Within DFT (r2SCAN), InB4As2P3 in R3m is found to have a lowest optical-branch frequency at the BZ center (negative for an imaginary mode) of 26.84 cm^-1.
NbTiSiGe$_3$ in No. 5 was studied in DFT (PBEsol), where its lowest optical-branch frequency at the BZ center (negative for an imaginary mode) equals 111.9 cm^-1, its electron-phonon coupling constant λ equals 0.259 and its mean free path of electrons at 300 K equals 13.62 nm.
CsInO$_2$ in No. 166 was studied in r²SCAN+D4, where its lowest optical-branch frequency at the BZ center (negative for an imaginary mode) equals 59.07 cm^-1, its average high-frequency dielectric constant equals 4.200, its orientationally averaged refractive index in the long-wavelength limit equals 2.050 and its linear birefringence (e-ray index minus o-ray index) equals -0.092.
SiSSe in Ima2 was studied in PBEsol+D3 (remark: doubtful: it relaxed to a cell whose proportions differ from the given one's by over 8%), where its lowest optical-branch frequency at the BZ center (negative for an imaginary mode) equals 71.57 cm^-1.
TaNbCrRu in No. 99 was studied in DFT (r2SCAN), where its lowest optical-branch frequency at the BZ center (negative for an imaginary mode) equals 115.1 cm^-1.
Within DFT (PBEsol), K$_3$H$_2$Br in No. 164 is found to have a lowest optical-branch frequency at the BZ center (negative for an imaginary mode) of 60.20 cm^-1, an average high-frequency dielectric constant of 2.783, an orientationally averaged refractive index in the long-wavelength limit of 1.668 and a linear birefringence (e-ray index minus o-ray index) of 0.002.
Within hybrid DFT (HSE06), Mg2YSi2 in P4/mmm is found to have a lowest optical-branch frequency at the BZ center (negative for an imaginary mode) of 146.9 cm^-1.
Within SevenNet-0 (machine-learned potential), Ca$_2$AlC$_4$ in No. 139 is found to have a lowest optical-branch frequency at the BZ center (negative for an imaginary mode) of -102.0 cm^-1.
Within hybrid DFT (HSE06), Sr$_2$Se$_3$ in No. 109 (at a pressure of 1 GPa) is found to have a lowest optical-branch frequency at the BZ center (negative for an imaginary mode) of 16.89 cm^-1.
BaAl$_2$H$_2$ in No. 164 was studied in HSEsol, where its lowest optical-branch frequency at the BZ center (negative for an imaginary mode) equals 141.3 cm^-1.
C$_2$INO in No. 2 (fixed C$_2$BrNO cell) was studied in SevenNet-0+D3(BJ) (machine-learned potential) (remark: doubtful: it relaxed to a cell whose proportions differ from the given one's by over 8%), where its lowest optical-branch frequency at the BZ center (negative for an imaginary mode) equals 43.08 cm^-1.
MgNb$_2$Rh$_3$ in No. 123 was studied in PET-OMat-S (machine-learned potential), where its lowest optical-branch frequency at the BZ center (negative for an imaginary mode) equals 79.45 cm^-1.
Within PET-OMAD-S (machine-learned potential), In$_4$AlN$_2$As$_3$ in No. 160 (fixed Ga$_4$AlN$_2$As$_3$ cell) is found to have a lowest optical-branch frequency at the BZ center (negative for an imaginary mode) of -54.04 cm^-1.
Within SOGGA, LiSnAs in No. 166 (-3% biaxial strain in (10$\bar{1}$0), no Poisson relaxation) is found to have a lowest optical-branch frequency at the BZ center (negative for an imaginary mode) of 73.87 cm^-1.
AuAlS$_2$ in No. 13 was studied in DFT (r2SCAN), where its lowest optical-branch frequency at the BZ center (negative for an imaginary mode) equals 47.93 cm^-1.
Within PET-OMAD-S+D3(BJ) (machine-learned potential), Sr$_2$GeI$_6$ in No. 166 is found to have a lowest optical-branch frequency at the BZ center (negative for an imaginary mode) of 18.64 cm^-1.